DFT results

Calculations on tetragonal AgCu15Al4 [No. 123] with PBEsol yield a density of states within about 0.4 eV of the Fermi level of 0.314 states/eV per atom.
Calculations on TaNb3W8 [Cm] with PBEsol yield a volume of 16.2 Å³/atom.
Calculations on the Si_Be defect in B2 BeCu (1 in every 16 substituted) with PBEsol+SOC yield a density of states within about 0.4 eV of the Fermi level of 0.247 states/eV per atom.
With PET-MAD-S 1.6 (machine-learned potential), we obtain for a (101) slab of tetragonal Hf2TiRh3 [No. 123] (8.8 Å thick film) a surface energy of 2.25 J/m2.